Q: What does r2SCAN give for Sc4B3Bi (P-1) (remark: the magnetic order is undecided)?
A: The net moment is 0.00 μB per atom.

Q: What does r2SCAN give for LiGa2AsS2 (I-4m2)?
A: The energy of formation is -0.91 eV per atom.

Task: estimate the r²SCAN+DMFT at 600 K, paramagnetic result for WC-type MoN (P-6m2).
Answer: mass enhancement by DMFT 1.10, electronic heat capacity coefficient γ by DMFT, per formula unit 2.8 mJ/(mol K²), largest instantaneous local moment along one axis by DMFT 1.69 μB, paramagnet's largest lasting local moment along one axis by DMFT 0.10 μB and paramagnet's gap by DMFT 0.0 eV
Measurements on MoN (hexagonal, ordered, P63mc) find a band gap of 0 eV (a metal, no gap).

Q: What does r2SCAN give for FeH(3 1 1) (Fm-3m)?
A: The work function is 4.17 eV.